First-principles data

compound & system & method & remark & result \\
\hline
methylated a-SiO$_{2}$ (SiOCH model) with 2.8 Si-CH$_{3}$ and 1.4 OH per nm² & reaction O-H* + HfI4 → O-HfI3* + HI, 1.45 nm² slab cell, gas phase at 10 Pa & transition-state theory on rev-vdW-DF2//r2SCAN+rVV10 & not checked against measurements; one patch of a glass that a learned potential made; the slab may have a lower form & −k$_{B}$ d ln k$_{des}$/d(1/T) of the gaseous product at 250 °C 0.25 eV; log10(k$_{des}$/s⁻¹) of the gaseous product at 250 °C 11.4 \\
surface-chlorinated ($\bar{1}$11)-oriented monoclinic HfO$_{2}$ carrying 2.3 terminally bound and 6.9 bridge-bonded Cl per nm² & reaction Cl* + BuSH → SBu* + HCl (BuSH = butanethiol), 1.31 nm² slab cell, gas phase at 10 Pa & transition-state theory on rev-vdW-DF2//r2SCAN+rVV10 & not checked against measurements; includes the strain of a crowded layer & −k$_{B}$ d ln k$_{des}$/d(1/T) of the gaseous product at 250 °C 0.27 eV; log10(k$_{des}$/s⁻¹) of the gaseous product at 250 °C 12.2 \\
beta-Si$_{3}$N$_{4}$ (0001) with 6.0 OH and 6.0 NH groups per nm² & reaction OH* + EtOH → OEt* + H2O (EtOH = ethanol), 1.50 nm² slab cell, gas phase at 10 Pa & transition-state theory on r2SCAN+rVV10 & not checked against measurements; the slab has a lower form & −k$_{B}$ d ln k$_{des}$/d(1/T) of the gaseous product at 250 °C 0.44 eV; log10(A$_{des}$ / s⁻¹) for the gaseous product at 250 °C 16.6; log10(k$_{des}$/s⁻¹) of the gaseous product at 250 °C 12.4 \\